According to PBEsol, Ga3InNi2Fe8 (space group Pm, no. 6) has an average distance between Ga and its 14 nearest neighbours of 2.673 Å and an average distance between In and its 14 nearest neighbours of 2.726 Å.